Calculations on the W(110)/wz-Al₀.₆₇Sc₀.₃₃N(0001)/W(110) heterostructure under short-circuit conditions (8 cation planes thick, ordered alloy with zigzag chains of the rarer cation, bcc W strained to fit the film, abrupt single-domain model, with 1/3 N removed for each outermost cation at its top interface, polarized toward the top interface, planes counted from the interface that the polarization points away from) with r2SCAN+rVV10 (remark: not checked against measurements) yield a layer-resolved out-of-plane cation–anion polar shift (cation layer 1) of 0.54 Å, a layer-resolved out-of-plane cation–anion polar shift (cation layer 2) of 0.51 Å, a layer-resolved out-of-plane cation–anion polar shift (cation layer 3) of 0.51 Å, a layer-resolved out-of-plane cation–anion polar shift (cation layer 4) of 0.51 Å, a layer-resolved out-of-plane cation–anion polar shift (cation layer 5) of 0.51 Å and a layer-resolved out-of-plane cation–anion polar shift (cation layer 6) of 0.51 Å.

Calculations on the Pt(111)/wz-Al₀.₆₇Sc₀.₃₃N(0001)/Pt(111) heterostructure under short-circuit conditions (8 cation planes thick, ordered alloy with zigzag chains of the rarer cation, fcc Pt strained to fit the film, abrupt single-domain model, with Ru in place of the metal of the electrode's first plane at its top interface, polarized away from the top interface, planes counted from the interface that the polarization points away from) with r2SCAN+rVV10 (remark: not checked against measurements; an electrode reconstructed) yield a layer-resolved out-of-plane cation–anion polar shift (cation layer 1) of 0.49 Å, a layer-resolved out-of-plane cation–anion polar shift (cation layer 2) of 0.52 Å, a layer-resolved out-of-plane cation–anion polar shift (cation layer 3) of 0.52 Å, a layer-resolved out-of-plane cation–anion polar shift (cation layer 4) of 0.53 Å, a layer-resolved out-of-plane cation–anion polar shift (cation layer 5) of 0.52 Å and a layer-resolved out-of-plane cation–anion polar shift (cation layer 6) of 0.52 Å.

With r2SCAN+rVV10, we obtain for a short-circuited Ir(111)/Hf₀.₅Zr₀.₅O₂(111)/Ir(111) capacitor with the film in the ferroelectric Pca2_1 phase (6 cation planes thick, ordered alloy, fcc Ir strained to fit the film, abrupt single-domain model, polarization counted from cubic fluorite, polarized from bottom to top, with one O vacancy in the outermost layer at the top interface, one per 45 Å², neutral cell, planes counted from the interface that the polarization points away from) (remark: not checked against measurements) a layer-resolved out-of-plane cation–anion polar shift (cation layer 1) of 0.13 Å, a layer-resolved out-of-plane cation–anion polar shift (cation layer 2) of 0.18 Å, a layer-resolved out-of-plane cation–anion polar shift (cation layer 3) of 0.18 Å, a layer-resolved out-of-plane cation–anion polar shift (cation layer 4) of 0.17 Å, a layer-resolved out-of-plane cation–anion polar shift (cation layer 5) of 0.18 Å and a layer-resolved out-of-plane cation–anion polar shift (cation layer 6) of 0.27 Å.

Calculations on a shorted capacitor of polar (Pca21) ZrO2 (111) between Ru(0001) electrodes (6 cation planes thick, hcp Ru strained to fit the film, abrupt single-domain model, polarization counted from cubic fluorite, with 1/2 H added for each outermost cation at its top interface, polarized toward the top interface, planes counted from the interface that the polarization points away from) with r2SCAN+rVV10 (remark: not checked against measurements) yield a layer-resolved out-of-plane cation–anion polar shift (cation layer 1) of 0.16 Å, a layer-resolved out-of-plane cation–anion polar shift (cation layer 2) of 0.19 Å, a layer-resolved out-of-plane cation–anion polar shift (cation layer 3) of 0.18 Å, a layer-resolved out-of-plane cation–anion polar shift (cation layer 4) of 0.18 Å, a layer-resolved out-of-plane cation–anion polar shift (cation layer 5) of 0.18 Å and a layer-resolved out-of-plane cation–anion polar shift (cation layer 6) of 0.22 Å.

Calculations on the Mo(110)/wz-Al₀.₆₇Sc₀.₃₃N(0001)/Mo(110) heterostructure under short-circuit conditions (8 cation planes thick, ordered alloy with zigzag chains of the rarer cation, bcc Mo strained to fit the film, abrupt single-domain model, with W in place of the metal of the electrode's first plane at its top interface, polarized toward the top interface, planes counted from the interface that the polarization points away from) with r2SCAN+rVV10 (remark: not checked against measurements) yield a layer-resolved out-of-plane cation–anion polar shift (cation layer 1) of 0.54 Å, a layer-resolved out-of-plane cation–anion polar shift (cation layer 2) of 0.51 Å, a layer-resolved out-of-plane cation–anion polar shift (cation layer 3) of 0.52 Å, a layer-resolved out-of-plane cation–anion polar shift (cation layer 4) of 0.52 Å, a layer-resolved out-of-plane cation–anion polar shift (cation layer 5) of 0.52 Å and a layer-resolved out-of-plane cation–anion polar shift (cation layer 6) of 0.52 Å.

With r2SCAN+rVV10, we obtain for a short-circuited Rh(111)/Hf₀.₅Zr₀.₅O₂(111)/Rh(111) capacitor with the film in the ferroelectric Pca2_1 phase (6 cation planes thick, ordered alloy, fcc Rh strained to fit the film, abrupt single-domain model, polarization counted from cubic fluorite, with 1/2 O removed and 1/2 N added for each outermost cation at its top interface, polarized toward the top interface, planes counted from the interface that the polarization points away from) (remark: not checked against measurements) a layer-resolved out-of-plane cation–anion polar shift (cation layer 1) of 0.12 Å, a layer-resolved out-of-plane cation–anion polar shift (cation layer 2) of 0.16 Å, a layer-resolved out-of-plane cation–anion polar shift (cation layer 3) of 0.16 Å, a layer-resolved out-of-plane cation–anion polar shift (cation layer 4) of 0.16 Å and a layer-resolved out-of-plane cation–anion polar shift (cation layer 5) of 0.16 Å.

With r2SCAN+rVV10, we obtain for a shorted capacitor of tetragonal (P4mm) KNbO3 (001) between TiN(001) electrodes (17 cation planes thick, ending in KO, rock-salt TiN strained to fit the film, started as one domain, polarity named as it started, planes counted from the interface that the polarization points away from) (remark: not checked against measurements; the electrode is strained by up to 6.0%; the film split into two opposed domains, so its polarization and field are only means) a layer-resolved out-of-plane cation–anion polar shift (cation layer 1) of 0.38 Å, a layer-resolved out-of-plane cation–anion polar shift (cation layer 2) of 0.19 Å, a layer-resolved out-of-plane cation–anion polar shift (cation layer 3) of 0.13 Å, a layer-resolved out-of-plane cation–anion polar shift (cation layer 4) of 0.17 Å, a layer-resolved out-of-plane cation–anion polar shift (cation layer 5) of 0.10 Å and a layer-resolved out-of-plane cation–anion polar shift (cation layer 6) of 0.14 Å.

Calculations on a wurtzite AlN(0001) slab between two RuAl(110) contacts held at equal potential (8 cation planes thick, CsCl-type RuAl strained to fit the film, abrupt single-domain model, polarized from bottom to top, with one N moved from the film's outermost layer into the electrode at the bottom interface, one per 83 Å², neutral cell, planes counted from the interface that the polarization points away from) with r2SCAN+rVV10 (remark: not checked against measurements; the electrode is strained by up to 6.2%) yield a layer-resolved out-of-plane cation–anion polar shift (cation layer 1) of 0.56 Å, a layer-resolved out-of-plane cation–anion polar shift (cation layer 2) of 0.59 Å, a layer-resolved out-of-plane cation–anion polar shift (cation layer 3) of 0.59 Å, a layer-resolved out-of-plane cation–anion polar shift (cation layer 4) of 0.59 Å, a layer-resolved out-of-plane cation–anion polar shift (cation layer 5) of 0.59 Å and a layer-resolved out-of-plane cation–anion polar shift (cation layer 6) of 0.59 Å.

Calculations on a wurtzite Ga₀.₆₇Sc₀.₃₃N(0001) film sandwiched between N-terminated VN(111) electrodes under short-circuit conditions (8 cation layers, cation-ordered alloy with the minority species in zigzag chains, rocksalt-structured VN strained into lattice match with the film, sharp-interface monodomain model, layers indexed from the interface at the tail of P) with r2SCAN+rVV10 (remark: not checked against measurements; an electrode reconstructed) yield a layer-resolved out-of-plane cation–anion polar shift (cation layer 1) of 0.45 Å, a layer-resolved out-of-plane cation–anion polar shift (cation layer 2) of 0.55 Å, a layer-resolved out-of-plane cation–anion polar shift (cation layer 3) of 0.57 Å, a layer-resolved out-of-plane cation–anion polar shift (cation layer 4) of 0.58 Å, a layer-resolved out-of-plane cation–anion polar shift (cation layer 5) of 0.57 Å and a layer-resolved out-of-plane cation–anion polar shift (cation layer 6) of 0.55 Å.

Calculations on a wurtzite Al₀.₆₇Sc₀.₃₃N(0001) film sandwiched between Ir-terminated IrAl(001) electrodes under short-circuit conditions (8 cation planes thick, ordered alloy with zigzag chains of the rarer cation, CsCl-type IrAl strained to fit the film, abrupt single-domain model, polarized from bottom to top, with one N moved from the film's outermost layer into the electrode at the top interface, one per 83 Å², neutral cell, planes counted from the interface that the polarization points away from) with r2SCAN+rVV10 (remark: not checked against measurements; the electrode is strained by up to 5.7%) yield a layer-resolved out-of-plane cation–anion polar shift (cation layer 1) of 0.43 Å, a layer-resolved out-of-plane cation–anion polar shift (cation layer 2) of 0.49 Å, a layer-resolved out-of-plane cation–anion polar shift (cation layer 3) of 0.49 Å, a layer-resolved out-of-plane cation–anion polar shift (cation layer 4) of 0.49 Å, a layer-resolved out-of-plane cation–anion polar shift (cation layer 5) of 0.48 Å and a layer-resolved out-of-plane cation–anion polar shift (cation layer 6) of 0.49 Å.